Calculated properties

We ran r2SCAN+rVV10 on a Si_Te center in α-GeTe and found that its distance from the Si atom to its nearest neighbour, Ge (charge -2) is 2.54 Å and its displacement of the Si atom from the lattice site (charge -2) is 0.15 Å.